{"compound": "SnTe", "space_group": "Pnma", "method": "r2SCAN+rVV10", "E_f [eV atom⁻¹]": -0.27, "measured": "SnTe (NaCl structure (B1), Fm-3m): formation enthalpy -61.2 kJ/mol (298 K)"}